Computed values

Calculations on Bi substituting for Sb (Bi_Sb) (4-fold site) in La2Ni4GeSb3 [P-4m2] (1 in 12) with PBEsol yield a density of states N(E) averaged over approximately E_F ± 0.4 eV of 0.537 states/eV per atom.
Calculations on Ba3HfZr2P6 [C2/m] with PBEsol yield a V/N of 23.7 A^3/atom.